DFT results

lutetium titanate [C2/m] was studied in r2SCAN+SOC, where its spin splitting of the valence band equals 0.00 meV, its valence-band linear Rashba/Dresselhaus spin-splitting coefficient equals 0.00 eV Å, its spin-orbit-induced spin splitting in the conduction band equals 0.00 meV and its linear spin-splitting coefficient of the conduction band equals 0.00 eV Å. Ca3Au9Sn2 [Immm] was studied in DFT (r2SCAN), where its density of states at the Fermi level with spin-orbit coupling equals 0.36 per eV per atom. Pb2Mn3(HPO4)2(PO4)2 [P2_1/c] was studied in hybrid DFT (HSE06), where its theoretical E_g equals 4.76 eV. CuAmBr6 [C2/m] was studied in hybrid DFT (HSE06), where its theoretical E_g equals 0.46 eV. NaInTe2 [I4/mcm] was studied in r2SCAN+rVV10, where its splitting of the top two valence bands equals 0.20 eV. Mg2ZrRh4Ga [P4/mmm] was studied in DFT (r2SCAN), where its ε″ (interband, 3 eV) equals 14 and its ε″ (interband, 5 eV) equals 10. Within DFT (r2SCAN), Pd6SnSb [P4/mmm] is found to have a density of states at the Fermi level with spin-orbit coupling of 0.46 per eV per atom. YFe4B [P6/mmm] was studied in DFT (r2SCAN), where its B-site V_zz equals -0.63 ×10²¹ V/m², its EFG asymmetry parameter η at the B site equals 0.00, its absolute value of the nuclear quadrupole coupling constant of boron equals 0.623 MHz and its highest pure quadrupole resonance frequency of boron equals 0.311 MHz. Within r2SCAN shifted to the HSE06 gap, Ho3InS6 [Pnnm] (remark: 4f levels left out) is found to have a theoretical absorption onset energy minus bandgap of 0.64 eV, an optical absorption edge at 10 μm⁻¹ (direct transitions only) of 3.43 eV, a direct absorption coefficient at 589 nm of 0.21 per μm and an ideal solar cell efficiency η (thickness L = 0.5 μm, direct absorption) of 12.4 %. Within DFT (r2SCAN), Ta2Ru3In [P4/mmm] is found to have a volume magnetization μ_0M of 0.046 T and a spin polarisation P(E_F) of 30 %. Within r2SCAN+U, Li2AgPuCl6 [R3] is found to have a net magnetic moment μ of 0.50 Bohr magnetons per atom. Within DFT (r2SCAN), LaCuPuS4 [P-1] is found to have a cell volume per atom of 21.3 A^3/atom. Within r2SCAN+rVV10, Sc5GeBi4 [I4/m] is found to have a mean Bader charge on scandium atoms of 1.55 e, a mean Bader charge on germanium atoms of -1.86 e and a mean Bader charge on bismuth atoms of -1.47 e. HfMn6Si6 [P6/mmm] was studied in DFT (r2SCAN), where its electron occupation of the 5d subshell per hafnium atom equals 3.3, its barycentre of the filled part of the Hf 5d band referenced to the Fermi energy equals -3.23 eV, its electron occupation of the 3d subshell per manganese atom equals 6.0, its barycentre of the filled part of the Mn 3d band referenced to the Fermi energy equals -2.30 eV, its electron occupation of the 3p subshell per silicon atom equals 2.9 and its barycentre of the filled part of the Si 3p band referenced to the Fermi energy equals -4.10 eV. NaMgNiIO6 [P312] was studied in DFT (r2SCAN), where its m_e* (∥ ab) equals 0.66 m_0 and its c-axis electron effective mass equals 0.46 m_0. RbCuRuF6 [C2/c] was studied in r2SCAN shifted to the HSE06 gap, where its theoretical absorption onset energy minus bandgap equals 0.04 eV, its optical absorption edge at 10 μm⁻¹ (direct transitions only) equals 2.43 eV, its direct absorption coefficient at 589 nm equals 0.00 per μm and its ideal solar cell efficiency η (thickness L = 0.5 μm, direct absorption) equals 13.0 %. Na2Cr3Cl8 [C2/m] was studied in r2SCAN+U+rVV10, where its E_form equals -1.56 eV/atom. La2SnO [P4/nmm] was studied in r2SCAN+rVV10, where its bulk modulus B_0 equals 70 GPa. K3Cu2RhF9 [C2/m] was studied in r2SCAN+U, where its net magnetic moment μ equals 0.07 Bohr magnetons per atom. LaY2ZrO [P4/mmm] was studied in DFT (r2SCAN), where its ε″ (interband, 3 eV) equals 9.6 and its ε″ (interband, 5 eV) equals 4.0. Within r2SCAN+U, SmErCr2O8 [F222] is found to have a distance between the nearest chromium and oxygen atoms of 1.69 Å, a distance between the nearest erbium and oxygen atoms of 2.31 Å and a distance between the nearest samarium and oxygen atoms of 2.34 Å. CsTlSbF5 [Cmcm] was studied in DFT (r2SCAN), where its E_form equals -2.53 eV/atom. Within DFT (r2SCAN), Ca2Pd2Pt2P3 [I-4m2] is found to have a shear modulus of 43.5 GPa, an elastic modulus (E) of 117 GPa, a lateral contraction ratio ν of 0.35, a density of 8.02 g/cc, an incompressibility K of 127 GPa and a universal anisotropy factor A_U of 0.15. CsZn2InCl6 [C2/c] was studied in r2SCAN+rVV10, where its Cs-site V_zz equals 6.19 ×10²¹ V/m², its EFG asymmetry parameter η at the Cs site equals 0.05, its absolute value of the nuclear quadrupole coupling constant of cesium equals 0.513 MHz, its highest pure quadrupole resonance frequency of cesium equals 0.110 MHz, its Zn-site V_zz equals 3.86 ×10²¹ V/m² and its EFG asymmetry parameter η at the Zn site equals 0.91.